methylated amorphous SiO₂ with 2.8 Si-CH₃/nm² and 1.4 OH/nm² (model of SiOCH), reaction O-H* + AlMe2(OiPr) → O-AlMe(OiPr)* + CH4 (AlMe2(OiPr) = isopropoxodimethylaluminium), at a gas pressure of 10 Pa, in a 1.45 nm² simulation cell / transition-state theory on ωB97M-V//r2SCAN+rVV10 (remark: r2SCAN+rVV10 missed its lab check on sticking probabilities; one patch of a glass that a learned potential made; the slab may have a lower form; with estimated vibrations) / log k (base 10, k in s⁻¹) for the surface reaction from the adsorbed state at 250 °C: 4.1
amorphous InGaZnO4 of low density (5.24 g/cm³), O atom (bonded to 3 In and 1 Zn at 2.02 to 2.22 Å), defect-free, quenched sample 2 / LAK on r2SCAN geometries (remark: such values missed their lab check; a learned potential made the glass) / ¹⁷O QCC (C_Q): 1.80 MHz
amorphous InGaZnO_x (In/Ga/Zn molar ratio 4/2/3), In atom (bonded to 6 O; 3.90 Å from the defect) at interstitial H (charge -1; as H on metal; nearest metals In at 1.9 Å, Ga at 2.0 Å, Ga at 2.1 Å, Ga at 2.8 Å and Zn at 3.4 Å) / HSE06 on r2SCAN geometries (remark: such values missed their lab check, which had only other elements; a learned potential made the glass; usually not the lowest form at this charge) / C_Q(¹¹⁵In): 145 MHz
adsorbed NH on the Si-terminated (011) facet of PtSi (axes chosen so that b < a < c) / rev-vdW-DF2 (remark: the surface itself rearranges) / d_min(N–Si), adsorbate N to surface Si: 1.74 Å / intra-adsorbate N–H bond length: 1.02 Å
RhCl(PF₃) on I-precovered Rh(111) (4.0 I/nm²), supercell area of 1.01 nm² / rev-vdW-DF2 / nearest-neighbor distance from adsorbate Rh to surface Rh: 2.55 Å / d_min(Cl–Rh), adsorbate Cl to surface Rh: 2.39 Å / intra-adsorbate Rh–Cl bond length: 2.45 Å / intra-adsorbate Rh–P bond length: 2.15 Å / intra-adsorbate F–P bond length: 1.59 Å
Ni2ZnGe (space group Fm-3m), (001) top surface, current in that plane and perpendicular to [110], single crystal with fully diffuse surfaces / r2SCAN + a Boltzmann size-effect model (remark: not checked against measurements; its bulk resistivity comes from a calculation that missed its lab check) / line resistivity at 295 K (5 nm CD, aspect ratio 1): 30.0 μΩ-cm / line resistivity at 295 K (10 nm CD, aspect ratio 1): 22.1 μΩ-cm / line resistivity at 295 K (20 nm CD, aspect ratio 1): 18.0 μΩ-cm
the reaction (EtCp)* + O* → cyclo[C(CHCH3)CHCHCHCH]* + OH* on Ru(0001) / harmonic transition-state theory on rev-vdW-DF2 (remark: this method missed its lab check on barriers) / log10 of the forward rate constant in s⁻¹ at 200 °C, per site at unit coverages: 0.6 / log10 of the forward rate constant in s⁻¹ at 300 °C, per site at unit coverages: 2.8 / log10 of the forward rate constant in s⁻¹ at 400 °C, per site at unit coverages: 4.3 / log10 of the site-normalized backward rate constant in s⁻¹ at unit coverages, 300 °C: 3.5
free pair of neutral silicon and chlorine atoms, lowest-energy electronic solution found, classical scattering integral over the repulsive part of the pair potential, energy as ECM / scalar-relativistic ωB97M-V (remark: not checked against measurements) / σm at 100 eV: 3.16 Å² / σm at 300 eV: 1.68 Å² / σm at 1000 eV: 0.745 Å² / σm at 3000 eV: 0.310 Å²